First-principles data

Q: What does PBEsol give for Ta<sub>11</sub>Cr (space group Cmmm) (at 12 GPa)?
A: The calculated band-gap energy is 0.00 eV.

Q: What does LDA+SOC give for VHg (space group Pm-3m) (remark: not the ground state)?
A: The DOS within ~0.2 eV of E<sub>F</sub> is 1.389 states/eV per atom, the highest spin moment of any atom is 0.821 μ_B and the maximum absolute local orbital moment is 0.066 μ_B.

Q: What does MACE-MPA-0 (machine-learned potential) give for ordered Sr<sub>0.5</sub>Ca<sub>0.5</sub>Pt<sub>2</sub>Sb<sub>2</sub> (space group P4mm) (+3% biaxial strain in the (001) plane)?
A: The average volume per atom is 24.1 A^3/atom.

Task: estimate the MACE-MPA-0 (machine-learned potential) result for Mn<sub>5</sub>Os (space group Amm2).
Answer: B<sub>0</sub> 201 GPa

Q: What does PBEsol give for Lu2CoCuO6 (space group R-3) (on the lattice of La2CoCuO6)?
A: The highest spin moment of any atom is 0.802 μ_B.

Q: What does r2SCAN give for Cd5Mg2Te7 (space group R3m) (-0.8% uniaxial strain along [0001])?
A: The electron effective mass m* is 0.12 mₑ.

Task: estimate the r2SCAN result for MgSc<sub>4</sub>Co<sub>5</sub> (space group P4/mmm) (on the lattice of MgV4Co5).
Answer: calculated band-gap energy 0.00 eV

Q: What does PBEsol give for MnFeNi6 (space group P4/mmm)?
A: The density is 8.955 g/cm³, the average distance from each atom to its closest neighbor is 2.461 Å, the cell parameter a is 3.500 Å, the unit-cell edge length c is 7.007 Å and the mean distance d<sub>avg</sub> of the 12 nearest atoms from the Mn site is 2.489 Å.

Q: What does Stillinger-Weber (force field) give for ordered Hg<sub>0.75</sub>Zn<sub>0.25</sub>S<sub>0.5</sub>Te<sub>0.5</sub> (space group P3m1)?
A: The Voigt–Reuss–Hill shear modulus is 18.58 GPa, the modulus of elasticity (Hill average) is 50.14 GPa, the elastic stiffness coefficient c<sub>11</sub> is 77.02 GPa, the elastic stiffness coefficient c<sub>12</sub> is 43.15 GPa, the elastic stiffness coefficient c<sub>13</sub> is 42.05 GPa and the elastic stiffness coefficient c<sub>33</sub> is 91.91 GPa.

Q: What does r2SCAN+D3(BJ) give for C<sub>12</sub>H<sub>10</sub>N<sub>2</sub>Te<sub>2</sub> (space group P1) (remark: doubtful: the cell isn't fully relaxed)?
A: The electron effective mass m* is 2.89 mₑ.

Q: What does PBEsol give for MgScAl<sub>6</sub> (space group P4/mmm)?
A: The B<sub>0</sub> is 81 GPa.

Q: What does SevenNet-0 (machine-learned potential) give for AgCu<sub>4</sub>NiSn<sub>2</sub> (space group Pm) (+2% biaxial strain in the (010) plane)?
A: The average volume per atom is 15.1 A^3/atom.